Simulation summary

At the r2SCAN meta-GGA level, ThSc2 [R-3m] shows a magnitude of the Sc quadrupole coupling constant of 8.19 MHz and a highest Sc NQR frequency of 1.75 MHz.

According to r2SCAN+rVV10, monoclinic HfLiCsSe₃ [P2₁/m] has a magnitude of the Li quadrupole coupling constant of 0.022 MHz, a highest Li NQR frequency of 0.012 MHz, a main component Vzz of the EFG tensor at Hf of -9.83 ×10²¹ V/m², a ηQ(Hf) of 0.34, a magnitude of the Hf quadrupole coupling constant of 801 MHz and a highest Hf NQR frequency of 170 MHz.

At the r2SCAN meta-GGA level, orthorhombic In₄Rh₂CaSr [Amm2] shows a magnitude of the Ca quadrupole coupling constant of 2.93 MHz and a highest Ca NQR frequency of 0.579 MHz.

At the r2SCAN meta-GGA level, YRhZnGe2 [I-4m2] shows a magnitude of the Zn quadrupole coupling constant of 3.39 MHz, a highest Zn NQR frequency of 1.02 MHz, a main component Vzz of the EFG tensor at Ge of 5.48 ×10²¹ V/m², a ηQ(Ge) of 0.46, a magnitude of the Ge quadrupole coupling constant of 26.0 MHz and a highest Ge NQR frequency of 4.25 MHz.

At the r2SCAN meta-GGA level, monoclinic Ti₃HfSc₂N₆ [C2/m] shows a magnitude of the Hf quadrupole coupling constant of 70.0 MHz and a highest Hf NQR frequency of 14.6 MHz.

According to r2SCAN meta-GGA, rhombohedral GaFe₄Ge₃ [R3] has a magnitude of the Ge quadrupole coupling constant of 37.3 MHz and a highest Ge NQR frequency of 6.21 MHz.

At the r2SCAN meta-GGA level, orthorhombic IrRh₂Co₂Ca₂B₄ [Fmmm] shows a magnitude of the B quadrupole coupling constant of 0.798 MHz and a highest B NQR frequency of 0.425 MHz.

According to r2SCAN+rVV10, tetragonal Tl₂RbCsI₈ [I4̄] has a magnitude of the Rb quadrupole coupling constant of 1.81 MHz and a highest Rb NQR frequency of 0.907 MHz.

According to r2SCAN meta-GGA, orthorhombic RuLa [Pnma] has a magnitude of the Ru quadrupole coupling constant of 49.3 MHz and a highest Ru NQR frequency of 14.7 MHz.

According to r2SCAN+rVV10, orthorhombic Bi₃CaSr [Pnna] has a magnitude of the Ca quadrupole coupling constant of 0.897 MHz and a highest Ca NQR frequency of 0.181 MHz.

At the r2SCAN meta-GGA level, rhombohedral Sn₄BiGd₃O₁₄ [R3̄m] shows a magnitude of the Bi quadrupole coupling constant of 212 MHz and a highest Bi NQR frequency of 35.3 MHz.

At the r2SCAN meta-GGA level, rhombohedral AgMg₃Ba₂ [R3̄m] shows a magnitude of the Mg quadrupole coupling constant of 2.30 MHz, a highest Mg NQR frequency of 0.649 MHz, a main component Vzz of the EFG tensor at Ag of -5.05 ×10²¹ V/m² and a ηQ(Ag) of 0.00.

At the r2SCAN meta-GGA level, tetragonal Co₂MgSc₃ [P4/mmm] shows a magnitude of the Co quadrupole coupling constant of 5.69 MHz and a highest Co NQR frequency of 1.22 MHz.

According to r2SCAN+rVV10, trigonal ScCaTlBr₆ [P3̄1c] has a magnitude of the Br quadrupole coupling constant of 81.0 MHz and a highest Br NQR frequency of 45.4 MHz.

At the r2SCAN meta-GGA level, tetragonal Ga₂Rh₂Y [I4/mmm] shows a magnitude of the Ga quadrupole coupling constant of 7.85 MHz and a highest Ga NQR frequency of 3.93 MHz.

According to r2SCAN meta-GGA, monoclinic AgCaSr [C2/m] has a magnitude of the Ca quadrupole coupling constant of 0.827 MHz, a highest Ca NQR frequency of 0.176 MHz, a main component Vzz of the EFG tensor at Ag of -0.58 ×10²¹ V/m² and a ηQ(Ag) of 0.52.

According to r2SCAN+rVV10, tetragonal InCs₄Cl₅ [I4] has a magnitude of the In quadrupole coupling constant of 229 MHz and a highest In NQR frequency of 38.1 MHz.

At the r2SCAN meta-GGA level, tetragonal AlAuSc₂C [P4/mmm] shows a magnitude of the Al quadrupole coupling constant of 20.3 MHz, a highest Al NQR frequency of 6.10 MHz, a main component Vzz of the EFG tensor at C of 1.82 ×10²¹ V/m² and a ηQ(C) of 0.00.

At the r2SCAN meta-GGA level, La3RuIn3Ge2 [P-62m] shows a magnitude of the Ru quadrupole coupling constant of 9.10 MHz, a highest Ru NQR frequency of 2.73 MHz, a main component Vzz of the EFG tensor at In of -17.6 ×10²¹ V/m², a ηQ(In) of 0.22, a magnitude of the In quadrupole coupling constant of 328 MHz and a highest In NQR frequency of 54.5 MHz.

At the r2SCAN meta-GGA level, tetragonal RuTi₂Zr [P4/mmm] shows a magnitude of the Ti quadrupole coupling constant of 5.39 MHz, a highest Ti NQR frequency of 1.16 MHz, a main component Vzz of the EFG tensor at Ru of -0.20 ×10²¹ V/m², a ηQ(Ru) of 0.00, a magnitude of the Ru quadrupole coupling constant of 2.19 MHz and a highest Ru NQR frequency of 0.656 MHz.

According to r2SCAN+rVV10, trigonal C₆H₁₆ClN [P31c] has a magnitude of the Cl quadrupole coupling constant of 3.59 MHz and a highest Cl NQR frequency of 1.80 MHz.

According to r2SCAN+U, CuMg30TiO32 [P4/mmm] has a magnitude of the Ti quadrupole coupling constant of 8.04 MHz and a highest Ti NQR frequency of 1.72 MHz.

According to r2SCAN+rVV10, rhombohedral PaLa₃K₃S₈ [R3̄m] has a magnitude of the La quadrupole coupling constant of 38.9 MHz and a highest La NQR frequency of 8.28 MHz.

At the r2SCAN+rVV10 level, trigonal CeLiCsCl₆ [P3̄1c] shows a magnitude of the Cl quadrupole coupling constant of 6.66 MHz and a highest Cl NQR frequency of 3.53 MHz.